Computed values

At the HSE06 level, Li8Nb2O9 [No. 2] shows a net spin moment of 0.00 Bohr magnetons per atom. According to r²SCAN, BaCu2SnS4 (10-11) [No. 152] (remark: may be polar) has a surface energy per unit area of 0.51 J m⁻². According to r2SCAN+rVV10, GeSbTe3 [No. 160] has a B_0 of 33 GPa. At the r²SCAN level, the (111) surface of Y3Cu2 [Cmmm] shows a surface energy per unit area of 1.14 J m⁻². According to r²SCAN, Sc6S5 [No. 166] (remark: the magnetic order is undecided) has a net spin moment of 0.00 Bohr magnetons per atom. At the r2SCAN+rVV10 level, M'-GdTaO4 shows a mass density of 8.91 g/cm³, an energy relative to the most stable decomposition products of -69 meV atom⁻¹ and a cohesive energy of the solid of 7.57 eV per atom. At the r²SCAN level, Ga4Al2O9 [No. 165] shows a formation enthalpy of -2.47 eV per atom. According to r²SCAN, NaCaAsO4 (100) [No. 62] (on: cation) (remark: with the H2O split) has a H2O adsorption energy at a metal or metalloid cation site of -1.55 eV and an adsorption energy difference (H2O minus NH3) at a metal or metalloid cation site of -0.46 eV. At the r²SCAN level, BiSc15In32O72 [No. 143] shows a V/N of 12.5 Å3/atom. At the r²SCAN level, Rh4Ge3Sb [No. 6] shows a B_0 of 166 GPa. At the r2SCAN+rVV10 level, ZrSnTe4 (010) [No. 36] shows an E_vac − E_VBM of 4.72 eV. At the HSE06 level, zircon-type CaCrO4 shows a theoretical band gap of 3.84 eV. At the r²SCAN level, the (210) surface of half-Heusler LiGaSn [F-43m] shows a surface energy per unit area of 0.83 J m⁻². According to r2SCAN+rVV10, KGaTe2 [No. 122] has a formation enthalpy of -0.79 eV per atom. According to r²SCAN, Sr2InRuO6 [C2/m] has a mass density of 6.21 g/cm³, an energy relative to the most stable decomposition products of -15 meV atom⁻¹ and a cohesive energy of the solid of 5.15 eV per atom. At the r2SCAN, from the Fermi surface level, Tm4Ir7Ge6 [No. 229] shows a mean plasma frequency of 2.63 eV. According to the study of a defect in HSE06 (with r2SCAN's lattice and size correction), substitutional Cr on the Cd site in CdIn2GeN4 [No. 121] has a distance of the deepest charge transition level from the closer band edge, calculated with HSE06 of 0.57 eV. At the r2SCAN+rVV10 level, TaTe4 [P4/mcc] shows a crystal elongation from the Wulff construction of 1.44, a flatness of the minimum-surface-energy crystal shape of 1, a Wulff area ratio A_{hkl}/A_total for the dominant form of 45 %, a mean specific surface energy of the Wulff polyhedron of 0.294 J m⁻², an E_f of a 5 nm nanoparticle of -0.209 eV per atom and a sphericity (Wulff construction) of 0.92. According to r²SCAN, Zr2Ge (312) [No. 140] has a work function of 3.71 eV. According to r²SCAN, orthorhombic PdSe2 [No. 61] has a theoretical E_g^dir of 0.92 eV. At the r2SCAN+rVV10 level, AgInSnS4 [No. 74] shows a V/N of 22.3 Å3/atom. At the r2SCAN+U level, CaTi3O7 [Pnma] shows a V/N of 13.3 Å3/atom. At the r²SCAN level, Tb2RhAl4Si2 [No. 139] shows a V/N of 18.7 Å3/atom. At the r²SCAN level, Hf5ZrN5 [C2/m] shows a net spin moment of 0.00 Bohr magnetons per atom. At the r2SCAN+rVV10 level, InSbSe (01-12) [No. 164] (remark: perhaps lowered by a distortion) shows a surface energy per unit area of 0.44 J m⁻². At the r2SCAN+rVV10 level, ZrGe2O6 (10-11) [No. 162] shows an electron affinity E_ea calculated with a semilocal XC functional of 3.91 eV and an ionisation potential from a semi-local functional of 8.08 eV. At the r²SCAN level, BaIrAs [P213] shows a shear modulus μ of 28 GPa and a Young's modulus E of 75 GPa. At the r2SCANh level, wolframite-type MnMoO4 [P2/c] shows a theoretical E_g^dir of 2.34 eV, a theoretical SOC-corrected band gap of 2.24 eV, a mass density of 5.28 g/cm³ and an energy relative to the most stable decomposition products of -89 meV atom⁻¹. In the lab, MnMoO4 (α, C2/m) shows a density of 4.02 g/cm³. At the r²SCAN level, Rb5NdO4 [No. 59] shows a formation enthalpy of -1.75 eV per atom. According to r²SCAN, interstitial N in Y4C7 [No. 14] has an excess volume of the cell with one added N atom over the pristine cell of 5.4 Å3 and a change in total magnetic moment of the cell on adding one N atom of 0.00 μB. According to r2SCAN+rVV10, orthorhombic BiSbSe3 has a formation enthalpy of -0.35 eV per atom. According to r²SCAN, YAlC (101) [No. 63] has a surface energy per unit area of 0.97 J m⁻².